Compound & System & Method & Remark & Thickness coupling coefficient kt² [%] \\
\hline
wurtzite AlN with Lu on 33.3% of the cation sites & (0001) film at +2% biaxial strain, one quasi-random Al32Lu16N48 cell & DFT (r2SCAN) & the same calculation in r2SCAN+rVV10 missed its lab check & 22.4 \\
wurtzite Al$_{0.75}$Sc$_{0.25}$N doped with 4.17% La on the cation sites & zero external stress, random alloy modelled by one Al$_{34}$Sc$_{12}$La$_{2}$N$_{48}$ SQS & r2SCAN+rVV10 & this method missed its lab check & 12.7 \\
calcium- and titanium-codoped wurtzite GaN, with 25% and 25% of cation sites occupied, respectively & zero external stress, random alloy modelled by one Ga$_{24}$Ca$_{12}$Ti$_{12}$N$_{48}$ SQS & DFT-PBEsol & not checked against measurements & 8.7 \\
wurtzite GaN doped with 16.7% Gd on the cation sites & (0001) film, in-plane biaxial strain +1%, a single quasi-random Ga$_{40}$Gd$_{8}$N$_{48}$ configuration & DFT-PBEsol & not checked against measurements & 6.0 \\
wurtzite GaN with Hf on 12.5% of the cation sites and compensating vacancies on 4.17% of the cation sites & stress-free, one quasi-random Ga40Hf6N48 cell & DFT (LDA) & not checked against measurements & 4.8 \\
wurtzite GaN:Zn (6.25% of cation sites) with compensating N vacancies (2.08% of N sites) & zero external stress, random alloy modelled by one Ga$_{45}$Zn$_{3}$N$_{47}$ SQS & DFT (LDA) & not checked against measurements & 1.9 \\
magnesium- and tantalum-codoped wurtzite GaN, with 25% and 12.5% of cation sites occupied, respectively & zero external stress, random alloy modelled by one Ga$_{30}$Mg$_{12}$Ta$_{6}$N$_{48}$ SQS & hybrid DFT (HSE06) & not checked against measurements & 4.8 \\
O-substituted wurtzite GaN (anion-site fraction 6.25%) with compensating cation vacancies (cation-site fraction 2.08%) & relaxed lattice, Ga$_{47}$N$_{45}$O$_{3}$ simulation cell & DFT (r2SCAN) & not checked against measurements & 1.4 \\
magnesium- and silicon-codoped wurtzite GaN, with 16.7% and 16.7% of cation sites occupied, respectively & (0001) film, in-plane biaxial strain 0%, a single quasi-random Ga$_{32}$Mg$_{8}$Si$_{8}$N$_{48}$ configuration & DFT (r2SCAN) & not checked against measurements & 2.1 \\
wurtzite GaN doped with 33.3% La on the cation sites & (0001) film, in-plane biaxial strain -2%, a single quasi-random Ga$_{32}$La$_{16}$N$_{48}$ configuration & r2SCAN+rVV10 & not checked against measurements; functionals disagree widely & 0.2 \\
wurtzite GaN with Yb on 33.3% of the cation sites & stress-free, one quasi-random Ga32Yb16N48 cell & DFT (r2SCAN) & not checked against measurements & 10.6 \\
wurtzite AlN with Mg on 16.7% of the cation sites and Ti on 16.7% of the cation sites & (0001) film at +1% biaxial strain, one quasi-random Al32Mg8Ti8N48 cell & DFT (LDA) & the same calculation in r2SCAN+rVV10 missed its lab check & 20.8 \\
magnesium- and zirconium-codoped wurtzite AlN, with 8.33% and 8.33% of cation sites occupied, respectively & (0001) film, in-plane biaxial strain -3%, a single quasi-random Al$_{40}$Mg$_{4}$Zr$_{4}$N$_{48}$ configuration & DFT-PBEsol & the same calculation in r2SCAN+rVV10 missed its lab check & 5.0 \\
wurtzite ZnO:Na (4.17% of cation sites) with compensating O vacancies (2.08% of O sites) & zero external stress, random alloy modelled by one Zn$_{46}$Na$_{2}$O$_{47}$ SQS & DFT-PBEsol & not checked against measurements & 7.7 \\
wurtzite ZnO with Sr on 25% of the cation sites & stress-free, one quasi-random Zn36Sr12O48 cell & DFT (r2SCAN) & not checked against measurements & 11.5 \\
hexagonal wurtzite ZnO with 2.08% oxygen deficiency in the form of uncompensated vacancies & relaxed lattice, Zn$_{48}$O$_{47}$ simulation cell & r2SCAN+rVV10 & not checked against measurements & 7.9 \\
beryllium- and titanium-codoped wurtzite AlN, with 16.7% and 16.7% of cation sites occupied, respectively & zero external stress, random alloy modelled by one Al$_{32}$Be$_{8}$Ti$_{8}$N$_{48}$ SQS & DFT-PBEsol & the same calculation in r2SCAN+rVV10 missed its lab check & 16.5 \\
wurtzite ZnO doped with 75% Mg on the cation sites & zero external stress, random alloy modelled by one Mg$_{36}$Zn$_{12}$O$_{48}$ SQS & DFT-PBEsol & not checked against measurements & 22.3 \\
calcium- and hafnium-codoped wurtzite Al$_{0.67}$Sc$_{0.33}$N, with 2.08% and 2.08% of cation sites occupied, respectively & zero external stress, random alloy modelled by one Al$_{30}$Sc$_{16}$HfCaN$_{48}$ SQS & DFT (r2SCAN) & the same calculation in r2SCAN+rVV10 missed its lab check & 20.4 \\
wurtzite Ga$_{0.75}$Sc$_{0.25}$N doped with 8.33% Al on the cation sites & zero external stress, random alloy modelled by one Ga$_{32}$Sc$_{12}$Al$_{4}$N$_{48}$ SQS & DFT-PBEsol & not checked against measurements & 7.8 \\
zinc- and titanium-codoped wurtzite AlN, with 8.33% and 8.33% of cation sites occupied, respectively & zero external stress, random alloy modelled by one Al$_{40}$Zn$_{4}$Ti$_{4}$N$_{48}$ SQS & hybrid DFT (HSE06) & the same calculation in r2SCAN+rVV10 missed its lab check & 8.5 \\
wurtzite AlN doped with 8.33% Y on the cation sites, with the dopants aligned in continuous columns along the c axis & relaxed lattice, Al$_{44}$Y$_{4}$N$_{48}$ simulation cell & hybrid DFT (HSE06) & the same calculation in r2SCAN+rVV10 missed its lab check & 7.4 \\
zinc- and hafnium-codoped wurtzite AlN, with 8.33% and 8.33% of cation sites occupied, respectively & (0001) film, in-plane biaxial strain -3%, a single quasi-random Al$_{40}$Zn$_{4}$Hf$_{4}$N$_{48}$ configuration & r2SCAN+rVV10 & this method missed its lab check & 3.9 \\
wurtzite GaN doped with 4.17% Nd on the cation sites & zero external stress, random alloy modelled by one Ga$_{46}$Nd$_{2}$N$_{48}$ SQS & DFT-PBEsol & not checked against measurements & 1.8 \\